A Ruᵢ center in tetragonal ordered Ga₀.₅Al₀.₅Sb (P4̄m2) (an ordered alloy) was studied in DD-RSH-CAM, where its shortest Ru–Al bond length, q = +1 equals 2.68 angstrom and its shortest Ru–Ga bond length, q = 0 equals 2.63 angstrom.